IrCo2Pt (R-3m, rhombohedral) by PBEsol+SOC → near-Fermi-level density of states (DOS, window half-width ≈ 0.2 eV) 1.420 states/eV per atom, maximum atom-resolved spin moment 1.750 μB, largest magnitude of the atomic orbital moment μ_L 0.105 μB
ScHf2N3 (P-3m1, trigonal) by OFR2 → near-Fermi-level density of states (DOS, window half-width ≈ 0.2 eV) 0.252 states/eV per atom
TaAlB(001) surface (Cmcm, orthorhombic), 7.7 Å thick film by r²SCAN+SOC → near-Fermi-level density of states (DOS, window half-width ≈ 0.2 eV) 0.324 states/eV per atom
Ir2PdNi(11-20) surface (R-3m, rhombohedral), 4.0 Å thick film by SOGGA → near-Fermi-level density of states (DOS, window half-width ≈ 0.2 eV) 1.833 states/eV per atom